Calculated properties

1. YAgTiS4 (space group Imma), lattice fixed to that of YAgHfS4: hybrid DFT (HSE06) theoretical energy gap 1.02 eV
2. CsAcF4 (space group P4/mmm), +3% uniaxial strain parallel to [001]: SevenNet-l3i5 (machine-learned potential) strain-induced change in total energy 3.447 meV atom⁻¹, tension-positive uniaxial stress 1.686 GPa